DFT results

HSE06 run on Ga2AlN3 (Cmc21) finished: magnetic moment = 0.00 μB per atom